First-principles data

compound & symmetry & functional & result \\
\hline
Cs₈K₈Pb₁₅RuCl₄₈ & P1̄ & r²SCAN+rVV10 & crystallographic density D$_x$ 4.07 g/cm^3; formation energy with respect to competing phases 45 meV atom⁻¹; cohesive energy 3.38 eV per atom \\
orthorhombic PrIrSn$_2$ & Immm & r2SCAN & crystallographic density D$_x$ 9.83 g/cm^3; formation energy with respect to competing phases -20 meV atom⁻¹; DOS at E$_F$ 0.35 per eV per atom \\
Sr2RuNbO6 & P21/c & r2SCAN & crystallographic density D$_x$ 6.14 g/cm^3; formation energy with respect to competing phases 5 meV atom⁻¹; cohesive energy 6.03 eV per atom \\
Ge2BAs & I-42d & r2SCAN & crystallographic density D$_x$ 5.35 g/cm^3; formation energy with respect to competing phases 123 meV atom⁻¹; cohesive energy 4.15 eV per atom \\
tetragonal ZrNi$_2$Si$_2$ & I4/mmm & PBEsol & crystallographic density D$_x$ 6.56 g/cm^3; formation energy with respect to competing phases -25 meV atom⁻¹; DOS at E$_F$ 0.54 per eV per atom \\
orthorhombic seleninyl fluoride (SeOF$_2$) & Pca2$_1$ & r²SCAN+rVV10 & crystallographic density D$_x$ 3.59 g/cm^3; formation energy with respect to competing phases -40 meV atom⁻¹; cohesive energy 3.30 eV per atom \\
monoclinic Cs$_3$HTe$_2$ & P2$_1$/c & r²SCAN+rVV10 & crystallographic density D$_x$ 4.22 g/cm^3; formation energy with respect to competing phases 64 meV atom⁻¹; cohesive energy 2.55 eV per atom \\
orthorhombic CsErMgTe$_3$ & Cmcm & r2SCAN & crystallographic density D$_x$ 5.17 g/cm^3; formation energy with respect to competing phases -7 meV atom⁻¹ \\